First-principles data

rhombohedral Ba$_{2}$CeCd$_{2}$As$_{4}$ (space group R$\bar{3}$m) | DFT (r2SCAN) | bulk modulus: 53 GPa
tetragonal sodium disilicate (space group I4$_{1}$) | DFT (r2SCAN) | bulk modulus: 47 GPa
PtBi6Te2 (space group P-3m1) | r²SCAN+D4 | bulk modulus: 36 GPa
rhombohedral ScZr$_{2}$B$_{4}$C (space group R$\bar{3}$m) | DFT (r2SCAN) | bulk modulus: 217 GPa
monoclinic Sr$_{2}$La$_{2}$TaNbV$_{2}$O$_{12}$ (space group Pc) | r²SCAN+U | bulk modulus: 155 GPa
monoclinic SrTi$_{2}$O$_{5}$ (space group C2) | DFT (r2SCAN) | bulk modulus: 158 GPa
cubic Ge$_{4}$NbN$_{7}$ (space group F$\bar{4}$3m) | DFT (r2SCAN) | bulk modulus: 201 GPa
rhombohedral Bi$_{17}$As$_{2}$ (space group R3) | r²SCAN+rVV10 | bulk modulus: 35 GPa
tetragonal VMnCo$_{2}$Sb$_{2}$ (space group P$\bar{4}$m2) | DFT (r2SCAN) | bulk modulus: 130 GPa
cubic Sc$_{3}$HfAs$_{4}$ (space group Pm$\bar{3}$m) | DFT (r2SCAN) | bulk modulus: 104 GPa
monoclinic Co$_{2}$Mn$_{5}$O$_{8}$ (space group P2$_{1}$) | r²SCAN+U | bulk modulus: 73 GPa
Ga3OCl5 (space group P-1) | r²SCAN+rVV10 | bulk modulus: 13 GPa